First-principles data

Formula & System & Theory & Remark & Result \\
\hline
hydroxylated monoclinic ZrO2(001), with 7.5 bridging OH per nm² & reaction O-H* + O-Hf(C5H5)(NMe2)2* → (O)2Hf(C5H5)(NMe2)* + HNMe2 (later ligand exchange; following O-H* + HfCp(NMe2)3 → O-Hf(C5H5)(NMe2)2* + HNMe2; the grafted Hf is bonded to two O and one OH of the surface), 1.07 nm² cell & r²SCAN+rVV10 & - & E$_{ZPE}$(TS) − E$_{ZPE}$(initial state) -0.11 eV; ZPE correction to the reaction energy, with separated products as the final state -0.03 eV \\
Si(100)(2×1) with two Cl atoms per dimer (one on each Si) & etch step Cl2(g) → Cl (on a further Si) + Cl (on a further Si), with the surface's Si-Si parted (the first reaction of Cl2 near the C-Si back bond of (*Si)2CCl2; once the site has reacted with 1 Cl2; C in place of the reacting Si atom), A$_{cell}$ = 1.18 nm² & r²SCAN+rVV10 & includes the strain of a crowded layer & ZPE correction to E$_{a}$ (adsorbed state → TS) 0.01 eV; ZPE correction to the transition-state energy relative to the separated reactants 0.01 eV; ZPE(adsorbed reactant state) − ZPE(separated reactants) 0.01 eV; zero-point energy correction to the reaction energy relative to the separated reactants 0.05 eV \\
otherwise clean Si(001)-2×1, with one C atom in the nearest like top site that isn't bonded to the site & reaction H* + H* → H2(g) (recombinative desorption) at neighbouring atoms of two dimers in one row (Si-H and Si-H), 2.36 nm² cell & r²SCAN+rVV10 & a bare dimer is flat rather than buckled in some state & E$_{ZPE}$(TS) − E$_{ZPE}$(initial state) -0.10 eV \\
Si(001) 2×1 surface without co-adsorbates & reaction CH3* + H* → CH4(g) (recombinative desorption) at the two atoms of one dimer (Si-CH3 and Ge-H), in-plane supercell area 2.36 nm² & r²SCAN+rVV10 & other bonds change too; the surface rearranged as it relaxed & E$_{ZPE}$(TS) − E$_{ZPE}$(initial state) -0.08 eV; ZPE correction to the reaction energy, with separated products as the final state 0.00 eV \\
α-cristobalite SiO$_{2}$(101) surface with a single-silanol density of 4.9 nm⁻² & reaction O-SiMe3* + H → O-SiMe2* + CH4 (ligand's removal by a hydrogen atom; following O-H* + SiMe3(NMe2) → O-SiMe3* + HNMe2; the grafted Si is bonded to one O of the surface), in-plane supercell area 1.63 nm² & r²SCAN+rVV10 & - & zero-point vibrational energy (ZPVE) correction to the barrier height, measured from the adsorbed state 0.12 eV; zero-point energy correction to the transition-state energy relative to the separated reactants 0.12 eV; change in the pre-reaction adsorption energy on including ZPE 0.00 eV; difference in zero-point energy between the separated products and the separated reactants (products minus reactants) 0.19 eV \\
otherwise clean Ge(001)-2×1 at ε∥ = −3.0% & reaction H* + H* → H2(g) (recombinative desorption) at neighbouring atoms of two dimers in one row (Ge-H and Ge-H), in-plane supercell area 2.41 nm² & r²SCAN+rVV10 & - & E$_{ZPE}$(TS) − E$_{ZPE}$(initial state) -0.08 eV \\
fluorinated α-Al2O3(0001), with 15.3 F per nm² & ligand transfer F* + AlCl(CH3)2 → Cl* + AlF(CH3)2, which hands Cl to a top Al atom (originally bonded to 3 O and 3 F; already with 2 Cl in place of as many F), 1.37 nm² cell & r²SCAN+rVV10 & - & ΔZPE of activation from the adsorbed state 0.01 eV; zero-point energy correction to the transition-state energy, relative to the separated reactants 0.05 eV; ZPE contribution to the adsorption energy of the unreacted adsorbed state 0.04 eV \\
amorphous HfO2 with 6.7 F per nm² & ligand transfer F* + SiCl4 → Cl* + SiFCl3, which hands Cl to a top Hf atom (originally bonded to 5 F and 1 O), 1.19 nm² cell & r²SCAN+rVV10 & one patch of a glass that a learned potential made; the surface is metastable, as it has a lower form & ΔZPE of activation from the adsorbed state 0.00 eV; zero-point energy correction to the transition-state energy, relative to the separated reactants 0.02 eV; ZPE contribution to the adsorption energy of the unreacted adsorbed state 0.02 eV; reaction ZPE change, ΔZPE_rxn (separated products minus separated reactants) 0.01 eV \\
Al(111) with 3.6 Br per nm² on its terrace & etch step *AlBr + *Br → AlBr2(g) (the Al is an adatom, and takes Br from the terrace), 1.10 nm² cell & r²SCAN+rVV10 & the saddle may be that of another motion & ZPVE correction to the energy barrier measured from the first point of the pathway -0.01 eV \\
(0001) surface of β-Si$_{3}$N$_{4}$ covered by 6.0 NH$_{2}$ and 6.0 NH per nm² & reaction N-H* + N-SiHCl2* → (N)2SiHCl* + HCl (later ligand exchange; following N-H* + SiHCl3 → N-SiHCl2* + HCl; the grafted Si is bonded to one NH of the surface), in-plane supercell area 1.50 nm² & r²SCAN+rVV10 & the saddle covers only a later part of the step & E$_{ZPE}$(TS) − E$_{ZPE}$(initial state) -0.06 eV \\